{"formula": "monoclinic Li2Cd2O3", "sg": "#12", "xc": "derived from AFQMC on cohesion (with the RPA's size correction)", "correlation contribution to E_coh [eV/atom]": 1.56}